| Formula | Case | Theory | Remark | Interfacial O–Cu contact density (O in the film, Cu in the electrode) [per nm²] | Shortest distance from a film oxygen atom to an electrode copper atom [Å] | Average O(film)–Cu(electrode) contact distance [Å] | Interfacial Hf–Cu contact density (Hf in the film, Cu in the electrode) [per nm²] | Shortest distance from a film hafnium atom to an electrode copper atom [Å] | Average Hf(film)–Cu(electrode) contact distance [Å] |
|---|---|---|---|---|---|---|---|---|---|
| ferroelectric orthorhombic (Pca2_1) HfO2(111) sandwiched between short-circuited Cu(111) electrodes | 6 cation planes thick, fcc Cu strained to fit the film, abrupt single-domain model, polarization counted from cubic fluorite, at the interface that the polarization points away from | r2SCAN+rVV10 | not checked against measurements; the electrode is strained by up to 6.2%; an electrode reconstructed | 11.1 | 2.01 | 2.07 | 26.7 | 2.99 | 3.32 |
| a shorted capacitor of polar (Pca21) Hf0.5Zr0.5O2 (001) between Cu(110) electrodes | 8 cation planes thick, ordered alloy, fcc Cu strained to fit the film, abrupt single-domain model, polarization counted from cubic fluorite, at the interface that the polarization points toward | r2SCAN+rVV10 | not checked against measurements; the film reconstructed here | 5.7 | 2.03 | 2.05 | 13.3 | 2.75 | 3.06 |